Computed values

IrP2 in P21/c, wavelength: 630, thickness: 600, diameter: 10, bias: 0.5, gap: HSE06, bands: semilocal; a photodiode's simulation (drift-diffusion, with HSE06's gap and AMSET on r2SCAN's bands); photodiode quantum efficiency (QE) at 630 nm 0.00 %